Computed values

revPBE gives AgLi3H8N4 (space group I-4) ((001) biaxial strain, ε = +3%) an electron effective mass of 0.53 m_e. PBEsol predicts that ScInGa2O6 (space group R3) ((0001) biaxial strain, ε = +1.5%) has an electron effective mass of 0.28 m_e. rSCAN predicts that Ge5SiN8 (space group R-3m) (-1.2% strain applied along the [1-100] axis) has an electron effective mass of 0.37 m_e. GFN1-xTB (tight binding) gives an atomically thin sheet of WSe2 (in-plane strain: +1%, biaxial) an electron effective mass of 0.45 m_e. LAK gives HfGeO4 (space group Cmmm) ((001) biaxial strain, ε = -1%) an electron effective mass of 0.39 m_e. PBE predicts that SnGeO4 (space group P2_1/c) ((001) biaxial strain, ε = +1%) has an electron effective mass of 0.17 m_e. rSCAN gives CdAl2SiO6 (space group P-3m1) an electron effective mass of 0.41 m_e. PBE+D3(BJ) predicts that Al4P3As (space group Amm2) has an electron effective mass of 0.31 m_e. PBE gives Ba2ZrTiO6 (space group Amm2) (+1% uniaxial strain along [100], other dimensions held) an electron effective mass of 0.76 m_e. PBE gives KH2PO3S (space group Cm) ((100) in-plane biaxial strain of +3%, no out-of-plane cell relaxation) an electron effective mass of 0.46 m_e. PBEsol predicts that K2CuAs (space group Cmcm) has an electron effective mass of 0.38 m_e. PBE gives GeSi2N4 (space group Cc) (+1% strain applied along the [010] axis) an electron effective mass of 0.42 m_e. PBEsol gives Ge2CO6 (space group C2) an electron effective mass of 0.52 m_e. optB88-vdW gives GeSi11 (space group Cm) (+1.2% biaxial strain in the (001) plane) an electron effective mass of 0.28 m_e. LDA gives LiAuI4 (space group P2_1/c) ((001) biaxial strain, ε = +1%) an electron effective mass of 0.53 m_e. PBE+D3(BJ) predicts that TaNb2VO10 (space group Pm) (under uniaxial strain of +1.5% in the [100] direction, other dimensions fixed) (remark: doubtful) has an electron effective mass of 1.49 m_e. PBEsol gives Sc2GeSiO7 (space group Cm) an electron effective mass of 2.22 m_e. WC predicts that an atomically thin sheet of InGaS2 has an electron effective mass of 0.21 m_e. r2SCAN predicts that Mo4SSeTe6 (space group Pm) (-0.75% strain applied along the [010] axis) has an electron effective mass of 0.55 m_e. r2SCAN gives BaSrHfPbO6 (space group F-43m) (remark: doubtful) an electron effective mass of 0.40 m_e. r2SCAN gives RbTcO4 (space group I4_1/a) (under an applied pressure of 3 GPa) an electron effective mass of 2.32 m_e. PBEsol predicts that NaAgH2O2 (space group Pma2) (-1.2% biaxial strain in the (010) plane) has an electron effective mass of 0.64 m_e. PBE+D3(BJ) predicts that Ca2Sb2Te5 (space group P-3m1) has an electron effective mass of 0.15 m_e. MS2 predicts that Mg2HgSe2S (space group Cmc21) has an electron effective mass of 0.22 m_e. revPBE predicts that ScInAl2O6 (space group P-3m1) has an electron effective mass of 0.45 m_e. PBE gives normal spinel MnGa2O4 an electron effective mass of 0.26 m_e. r2SCAN gives SrCa3Zn2P4 (space group Amm2) an electron effective mass of 0.50 m_e. GFN1-xTB (tight binding) gives AlB5N6 (space group P-62m) (remark: doubtful) an electron effective mass of 1.22 m_e. vdW-DF-C09 predicts that BaLaBiCl8 (space group C2) (+1% strain applied along the [010] axis) (remark: doubtful) has an electron effective mass of 1.08 m_e. r2SCAN gives Sn9Si3O16 (space group C222) (remark: doubtful) an electron effective mass of 0.50 m_e. PBEsol gives Hf2Zr4Ni3Pt3Ge6 (space group P-4m2) (+0.75% shear strain between [100] and [001]) an electron effective mass of 0.60 m_e. PBEsol gives β-Ge3N4 (space group P63/m) (+2.25% uniaxial strain along [1-100], other dimensions held) an electron effective mass of 0.23 m_e.